{"compound": "Ni₂Si", "space_group": "Pnma, orthorhombic", "system": "Si excess of 0.2 at.%", "method": "RPBE + transition-state theory with r²SCAN vibrations", "remark": "the same calculation in r2SCAN missed its lab check on diffusion in compounds; a lower path may exist", "activation energy for net-transport (not tracer) diffusion of Si along the b axis at 300 °C [eV]": 0.83, "log10 of the mass-transport (non-tracer) diffusion coefficient of Si along the b axis in cm²/s at 100 °C": -19.7, "log10 of the mass-transport (non-tracer) diffusion coefficient of Si along the b axis in cm²/s at 300 °C": -15.3, "log10 of the mass-transport (non-tracer) diffusion coefficient of Si along the b axis in cm²/s at 400 °C": -14.2}
{"compound": "Mo5Si3", "space_group": "I4/mcm", "system": "0.2 at.% excess Mo", "method": "r²SCAN + transition-state theory with r²SCAN vibrations", "remark": "this method missed its lab check on diffusion in compounds; a lower path may exist", "Ea of Si net-transport diffusivity (not tracer) at 300 °C, ∥ c [eV]": 1.80, "log₁₀(Dc / cm² s⁻¹) for net Si transport at 100 °C (non-tracer)": -28.0, "log₁₀(Dc / cm² s⁻¹) for net Si transport at 300 °C (non-tracer)": -19.6, "log₁₀(Dc / cm² s⁻¹) for net Si transport at 400 °C (non-tracer)": -17.2, "c-axis diffusion prefactor D0 for net mass transport of Si (non-tracer) [cm²/s]": 0.0002, "activation volume for net-transport (non-tracer) diffusion of Si along the c axis [atomic volumes]": 0.58}
{"compound": "Ta₂Si", "space_group": "I4/mcm, tetragonal", "system": "Si excess of 0.2 at.%", "method": "r²SCAN + transition-state theory with r²SCAN vibrations", "remark": "this method missed its lab check on diffusion in compounds; a lower path may exist", "Ea(Si, ⊥ c, 300 °C) for net transport, non-tracer [eV]": 4.86, "common logarithm of the basal-plane net-transport diffusivity (not the tracer value) of silicon in cm²/s at 100 °C": -71.0, "common logarithm of the basal-plane net-transport diffusivity (not the tracer value) of silicon in cm²/s at 300 °C": -48.1, "common logarithm of the basal-plane net-transport diffusivity (not the tracer value) of silicon in cm²/s at 400 °C": -41.8, "frequency factor D0 for net silicon transport perpendicular to the c axis (not tracer diffusion) [cm²/s]": 4e-06, "activation volume of the non-tracer, net-transport diffusivity of Si within the ab plane [atomic volumes]": 1.23}
{"compound": "HfSi₂", "space_group": "Cmcm, orthorhombic", "system": "Si excess of 0.2 at.%", "method": "PBEsol + transition-state theory with r²SCAN vibrations", "remark": "the same calculation in r2SCAN missed its lab check on diffusion in compounds; a lower path may exist", "Ea of Si net-transport diffusivity (not tracer) at 300 °C, ∥ c [eV]": 1.59, "log₁₀(Dc / cm² s⁻¹) for net Si transport at 100 °C (non-tracer)": -23.7, "log₁₀(Dc / cm² s⁻¹) for net Si transport at 300 °C (non-tracer)": -16.2, "log₁₀(Dc / cm² s⁻¹) for net Si transport at 400 °C (non-tracer)": -14.1}
{"compound": "LuSi", "space_group": "Cmcm", "system": "0.2 at.% excess Lu", "method": "r²SCAN + transition-state theory with r²SCAN vibrations", "remark": "this method missed its lab check on diffusion in compounds; a lower path may exist", "Ea of Si net-transport diffusivity (not tracer) at 300 °C, ∥ c [eV]": 1.26, "log₁₀(Dc / cm² s⁻¹) for net Si transport at 100 °C (non-tracer)": -19.7, "log₁₀(Dc / cm² s⁻¹) for net Si transport at 300 °C (non-tracer)": -13.8, "log₁₀(Dc / cm² s⁻¹) for net Si transport at 400 °C (non-tracer)": -12.1, "c-axis diffusion prefactor D0 for net mass transport of Si (non-tracer) [cm²/s]": 0.002, "activation volume for net-transport (non-tracer) diffusion of Si along the c axis [atomic volumes]": 0.46}
{"compound": "CaSi", "space_group": "Cmcm, orthorhombic", "system": "Ca excess of 0.2 at.%", "method": "RPBE + transition-state theory with r²SCAN vibrations", "remark": "the same calculation in r2SCAN missed its lab check on diffusion in compounds; a lower path may exist", "Ea of Si net-transport diffusivity (not tracer) at 300 °C, ∥ c [eV]": 0.60, "log₁₀(Dc / cm² s⁻¹) for net Si transport at 100 °C (non-tracer)": -12.9, "log₁₀(Dc / cm² s⁻¹) for net Si transport at 300 °C (non-tracer)": -10.1, "log₁₀(Dc / cm² s⁻¹) for net Si transport at 400 °C (non-tracer)": -9.3}
{"compound": "CoSi₂", "space_group": "Fm3̄m, cubic", "system": "stoichiometric composition", "method": "RPBE + transition-state theory with r²SCAN vibrations", "remark": "the same calculation in r2SCAN missed its lab check on diffusion in compounds; a lower path may exist", "activation energy for net-transport (not tracer) diffusion of Si at 300 °C [eV]": 3.42}
{"compound": "W₅Si₃", "space_group": "I4/mcm, tetragonal", "system": "stoichiometric composition", "method": "PBEsol + transition-state theory with r²SCAN vibrations", "remark": "the same calculation in r2SCAN missed its lab check on diffusion in compounds; leaves out a mechanism that could be faster; a lower path may exist", "Ea(Si, ⊥ c, 300 °C) for net transport, non-tracer [eV]": 6.41, "common logarithm of the basal-plane net-transport diffusivity (not the tracer value) of silicon in cm²/s at 100 °C": -83.5, "common logarithm of the basal-plane net-transport diffusivity (not the tracer value) of silicon in cm²/s at 300 °C": -53.3, "common logarithm of the basal-plane net-transport diffusivity (not the tracer value) of silicon in cm²/s at 400 °C": -45.0}
{"compound": "NiSi", "space_group": "Pnma, orthorhombic", "system": "Ni excess of 0.2 at.%", "method": "PBEsol + transition-state theory with r²SCAN vibrations", "remark": "the same calculation in r2SCAN missed its lab check on diffusion in compounds; a lower path may exist", "Ea of Si net-transport diffusivity (not tracer) at 300 °C, ∥ c [eV]": 2.32, "log₁₀(Dc / cm² s⁻¹) for net Si transport at 100 °C (non-tracer)": -33.5, "log₁₀(Dc / cm² s⁻¹) for net Si transport at 300 °C (non-tracer)": -22.6, "log₁₀(Dc / cm² s⁻¹) for net Si transport at 400 °C (non-tracer)": -19.6}
{"compound": "ZrSi₂", "space_group": "Cmcm, orthorhombic", "system": "Zr excess of 0.2 at.%", "method": "PBEsol + transition-state theory with r²SCAN vibrations", "remark": "the same calculation in r2SCAN missed its lab check on diffusion in compounds; a lower path may exist", "Ea of the net-transport (non-tracer) diffusivity of Si along a at 300 °C [eV]": 1.39, "log10 of the mass-transport (non-tracer) diffusion coefficient of Si along the a axis in cm²/s at 100 °C": -21.2, "log10 of the mass-transport (non-tracer) diffusion coefficient of Si along the a axis in cm²/s at 300 °C": -14.6, "log10 of the mass-transport (non-tracer) diffusion coefficient of Si along the a axis in cm²/s at 400 °C": -12.8}
{"compound": "TiSi", "space_group": "Pnma, orthorhombic", "system": "Si excess of 0.2 at.%", "method": "RPBE + transition-state theory with r²SCAN vibrations", "remark": "the same calculation in r2SCAN missed its lab check on diffusion in compounds; leaves out a mechanism that could be faster; a lower path may exist", "Ea of the net-transport (non-tracer) diffusivity of Si along a at 300 °C [eV]": 3.02, "log10 of the mass-transport (non-tracer) diffusion coefficient of Si along the a axis in cm²/s at 100 °C": -43.0, "log10 of the mass-transport (non-tracer) diffusion coefficient of Si along the a axis in cm²/s at 300 °C": -28.7, "log10 of the mass-transport (non-tracer) diffusion coefficient of Si along the a axis in cm²/s at 400 °C": -24.8}
{"compound": "ScSi", "space_group": "Cmcm, orthorhombic", "system": "stoichiometric composition", "method": "r²SCAN + transition-state theory with r²SCAN vibrations", "remark": "this method missed its lab check on diffusion in compounds; a lower path may exist", "Ea of the net-transport (non-tracer) diffusivity of Si along a at 300 °C [eV]": 4.82, "log10 of the mass-transport (non-tracer) diffusion coefficient of Si along the a axis in cm²/s at 100 °C": -64.4, "log10 of the mass-transport (non-tracer) diffusion coefficient of Si along the a axis in cm²/s at 300 °C": -41.7, "log10 of the mass-transport (non-tracer) diffusion coefficient of Si along the a axis in cm²/s at 400 °C": -35.4, "a-axis diffusion prefactor D0 for net transport of silicon, not tracer [cm²/s]": 6, "activation volume ΔV* of the net-transport diffusion coefficient of Si along a (not the tracer coefficient) [atomic volumes]": 0.33}